With PBEsol, we obtain for Ag2CdGeSe3S in Cm a mean atomic volume of 24.8 A^3/atom.

With r2SCAN, we obtain for Mg2CdZn3S6 in P3m1 a mean atomic volume of 17.4 A^3/atom.

With HSE06, we obtain for Sc2FeRu in P4/mmm a theoretical energy band gap of 0.00 eV.

With r2SCAN, we obtain for ordered Mg0.4Cd0.6S in Imm2 (+2% (100) biaxial strain) a frequency of the lowest Γ-point optical mode (negative values denote imaginary frequencies) of 43.93 cm^-1, a direction-averaged optical dielectric constant of 4.702 and a direction-averaged n(0) of 2.168.

Calculations on LaRhTe in F-43m with OFR2 yield an electron effective mass m* of 0.37 m₀.

Calculations on SrYRu2Ge2 in P4mm (at the lattice parameters of SrCaRu2Ge2) with MS0 yield a DOS within ~0.2 eV of E_F of 0.611 states/eV per atom.

With r2SCAN, we obtain for Ba2NbSnO6 in P4/mmm a DOS within ~0.2 eV of E_F of 0.314 states/eV per atom, a polycrystalline shear modulus in the Voigt-Reuss-Hill approximation of 85.77 GPa, a Hill Young's modulus E_H of 201.0 GPa, a second-order elastic constant C11 of 218.6 GPa, a second-order elastic constant C12 of 21.93 GPa and a second-order elastic constant C13 of 51.87 GPa.

Calculations on Hf2TiC3 in I4/mmm with HSE06 yield a theoretical energy band gap of 0.00 eV.

Calculations on Rb2HfIBr5 in I4mm with r²SCAN+D3(BJ) (remark: without LO-TO splitting) yield a top zone-centre optical mode of 203 cm^-1.

Calculations on Sr5TeS3Se in Cm with r2SCAN yield a longitudinal sound velocity v_l (polycrystalline) of 4.593 km/s, a transverse elastic wave velocity in the polycrystal of 2.728 km/s and a θ_D from elastic constants of 288.9 K.

Calculations on RbScZnBr6 in P312 with PBEsol (remark: doubtful) yield an electron effective mass m* of 1.05 m₀.

Calculations on L12 NbRh3 (+3% (110) biaxial strain) with WC yield a DOS within ~0.2 eV of E_F of 0.630 states/eV per atom, a mean carrier speed at the Fermi energy of 4.805 10⁵ m/s, an E(ε) − E(0) of 42.68 meV per atom and a mean biaxial stress (tension positive) of 15.13 GPa.